Crystal, Symmetry, Case, Method, Remark, Result
monoclinic InSiTe3, No. 12, -, r2SCAN+D3(BJ), -, hole conductivity effective mass (directional harmonic mean) 0.422 m_0
monoclinic BaHfAsPO8, No. 8, -, CAM-B3LYP, -, computed band gap 9.62 eV
monoclinic Pd5Se4, No. 14, -, vdW-DF2, -, density of electronic states g(E) within roughly 0.4 eV on either side of the Fermi level 0.565 states/eV per atom
Pt, -, "(10-10) film, about 10 Å thick, with Rh for the outermost Pt", mBEEF, -, computed band gap 0.00 eV
monoclinic ordered FrBr0.4I0.6, No. 12, -, PET-MAD-S 1.6+D3(BJ) (machine-learned potential), doubtful: it relaxed to a cell whose proportions differ from the given one's by over 8%, volume 55.0 A^3/atom
hexagonal GaAl2C, No. 194, "Sn atom occupying an Al lattice site, 1/36 substitution", r2SCAN, -, density of electronic states g(E) within roughly 0.4 eV on either side of the Fermi level 0.186 states/eV per atom
tetragonal LiGaO2, No. 122, "neutral Li vacancy defect, 32-atom simulation cell", r2SCAN, -, mean outward relaxation of the nearest neighbours around the defect 0.143 Å; maximum host-atom displacement Δr_max 0.148 Å
hexagonal Ba2Al, No. 189, -, MACE-MPA-0 (machine-learned potential), -, C44 12.77 GPa; ν (Hill average) 0.383
(0001)-oriented trigonal CoNi3Cu2 surface, No. 164, slab thickness = 18.2 Å, r2SCAN, -, specific surface energy 2.27 J/m²
monoclinic ordered WSSe0.5Te0.5, No. 8, "isolated sheet, 1-layer slab", r2SCAN, doubtful, electron affinity χ 3.95 eV
(11-20)-oriented rhombohedral CsO3Br surface, No. 160, slab thickness = 9.7 Å, MS1, -, electron affinity χ 1.49 eV
Ti3MoCo2Si3, Amm2, -, SG4, -, density of electronic states g(E) within roughly 0.4 eV on either side of the Fermi level 0.580 states/eV per atom
monoclinic Y2C3N6, No. 12, "Cd atom occupying an Y lattice site, 1/8 substitution", r2SCAN, -, lattice parameter along the a axis 14.40 Å; cell parameter along the b axis 3.750 Å; unit cell dimension c 5.235 Å; ⟨d⟩ from the doped site to its 7 NNs 2.477 Å; ΔV/V (per-atom volumes) 0.154 %
(111)-oriented cubic Mg6Si2N surface, No. 225, slab thickness = 9.8 Å, r2SCAN+rVV10, -, ionisation energy 4.10 eV
BaNbNiAs2, I-4m2, "P substituting for As, 1 in 10", r2SCAN, -, substitutional energy -0.36 eV
triclinic CdHg5Te6, No. 1, "neutral Hg antisite on the Te site (site 6 of 6), 24-atom simulation cell", M06, -, computed largest energy gap near the Fermi level 0.786 eV; computed gap between the highest occupied and lowest unoccupied levels 0.786 eV
TiMnFePt, F-43m, "(110) surface, 8.5 Å film", LDA, doubtful: it includes the strain energy of another functional's geometry, specific surface energy 2.39 J/m²
TiF, -, isolated sheet, MVS, -, electron work function 3.93 eV
(010)-oriented monoclinic FrRbO4 surface, No. 12, slab thickness = 8.5 Å, PBEsol, -, electron work function 3.54 eV
(010)-oriented orthorhombic RbTlAu2I4 surface, No. 23, slab thickness = 12.8 Å, SCAN+rVV10, -, ionisation energy 6.04 eV
altaite (PbTe), -, "vanadium atom occupying a Pb lattice site, 1/16 substitution", LDA, -, total magnetic moment per cell 2.932 Bohr magnetons; maximum local spin moment 2.844 Bohr magnetons
A15 Nb3Sn, Pm-3n, -, LDA, -, density of electronic states g(E) within roughly 0.4 eV on either side of the Fermi level 1.186 states/eV per atom
monoclinic Pd3CuAgSb, No. 6, -, HISS, -, computed band gap 0.00 eV
orthorhombic ordered Sn0.5Si3.5Ge3C, No. 44, -, GFN1-xTB (tight binding), -, density of electronic states g(E) within roughly 0.4 eV on either side of the Fermi level 0.254 states/eV per atom
hexagonal V4ZnC2S, No. 187, -, r2SCAN+D3(BJ)-ATM, -, volume 11.4 A^3/atom
cubic Ra2ScWO6, No. 225, "neutral Ra vacancy defect, 40-atom simulation cell", optPBE-vdW, -, density of electronic states g(E) within roughly 0.4 eV on either side of the Fermi level 0.213 states/eV per atom
Cu3AsS4, Pmn21, "Bi substituting for As, 1 in 4", SevenNet-l3i5+D3(BJ) (machine-learned potential), -, substitutional energy 0.13 eV
tetragonal AgIn3Sb2Te2, No. 115, "Hg atom occupying an In lattice site (next to 2 Sb and 2 Te), 1/12 substitution", r2SCAN, -, computed gap between the highest occupied and lowest unoccupied levels 0.000 eV
orthorhombic RuNi2Cu2Al5, No. 38, -, PBEsol, -, θ_D from the mean sound velocity 485.1 K
(11-20)-oriented rhombohedral ScCu4P2 surface, No. 166, slab thickness = 9.8 Å, HSEsol, -, density of electronic states g(E) within roughly 0.2 eV on either side of the Fermi level 0.214 states/eV per atom
(010)-oriented monoclinic GeSiN2O surface, No. 9, slab thickness = 8.5 Å, PBEsol, -, electron affinity χ 4.35 eV
tetragonal Ti4O5, No. 87, "C atom occupying an O lattice site (5-fold site), 20% C-doped", LDA, -, density of electronic states g(E) within roughly 0.4 eV on either side of the Fermi level 0.351 states/eV per atom